DFT results

| Formula | System | Method | Remark | Result |
|---|---|---|---|---|
| gaseous LuH3⁻ | doublet, anion of: lutetium trihydride | ωB97X-D3(BJ) | - | Hirshfeld charge of the lutetium atom -0.09 e; partial charge per H atom (Hirshfeld) -0.30 e; spin population (Hirshfeld) of the lutetium atom 0.94; Hirshfeld spin population per H atom 0.02 |
| gaseous LuMe3⁺ | doublet, cation of: trimethyllutetium | ωB97X-D3(BJ) | - | Hirshfeld charge of the lutetium atom 1.05 e; least positive methyl ligand charge (Hirshfeld) -0.17 e; maximum Hirshfeld charge on a single methyl ligand 0.29 e; spin population (Hirshfeld) of the lutetium atom 0.14; lowest spin population on any one methyl ligand from Hirshfeld analysis 0.02; highest Hirshfeld spin density on any one methyl ligand 0.82 |
| gaseous LuF3⁻ | doublet, anion of: lutetium trifluoride | ωB97X-D3(BJ) | - | Hirshfeld charge of the lutetium atom 0.23 e; partial charge per F atom (Hirshfeld) -0.41 e; spin population (Hirshfeld) of the lutetium atom 0.96; Hirshfeld spin population per F atom 0.01 |
| gaseous LuOCl⁻ | doublet, anion of: chlorooxolutetium | ωB97X-D3(BJ) | - | Hirshfeld charge of the lutetium atom 0.17 e; Hirshfeld charge of the oxygen atom -0.72 e; Hirshfeld charge of the chlorine atom -0.45 e; spin population (Hirshfeld) of the lutetium atom 0.96; spin population (Hirshfeld) of the oxygen atom 0.01; spin population (Hirshfeld) of the chlorine atom 0.03 |
| gaseous LuOF | name: fluorooxolutetium | ωB97X-D3(BJ) | - | Hirshfeld charge of the lutetium atom 1.03 e; Hirshfeld charge of the oxygen atom -0.64 e; Hirshfeld charge of the fluorine atom -0.39 e |
| gaseous LuH3⁺ | doublet, rearranged, cation of: lutetium trihydride | ωB97X-D3(BJ) | - | Hirshfeld charge of the lutetium atom 1.06 e; least positive Hirshfeld partial charge among the hydrogen atoms -0.18 e; maximum Hirshfeld partial charge among the H atoms 0.07 e; spin population (Hirshfeld) of the lutetium atom 0.93; min. Hirshfeld spin on one H atom 0.02; highest Hirshfeld spin population among the hydrogen atoms 0.04 |
| gaseous LuI⁻ | doublet, anion of: lutetium monoiodide | ωB97X-D3(BJ) | more diffuse functions might bind the anion more | Hirshfeld charge of the lutetium atom -0.60 e; Hirshfeld charge of the iodine atom -0.40 e; spin population (Hirshfeld) of the lutetium atom 0.99; spin population (Hirshfeld) of the iodine atom 0.01 |
| gaseous LuH3 | name: lutetium trihydride | ωB97X-D3(BJ) | - | Hirshfeld charge of the lutetium atom 0.78 e; partial charge per H atom (Hirshfeld) -0.26 e |
| gaseous LuS⁺ | singlet, cation of: lutetium monosulfide | ωB97X-D3(BJ) | - | Hirshfeld charge of the lutetium atom 1.33 e; Hirshfeld charge of the sulfur atom -0.33 e |